Task: estimate the HSE result for Ga substituting for Zn (site 1 of 2) in La4Zn3Si5 (space group P-6m2) (1 in 9).
Answer: density of states within about 0.4 eV of the Fermi level 0.350 states/eV per atom

Task: estimate the GGA-PBEsol result for the Sr(La) defect in La-Au-In compound La2AuIn8 (space group P4/mmm, no. 123) (sublattice concentration 1/8).
Answer: density of states within about 0.4 eV of the Fermi level 0.445 states/eV per atom